First-principles data

Within GGA-PBEsol, MgZnO2 (R-3m) is found to have an energy relative to the Cm phase of -3.70 meV per atom.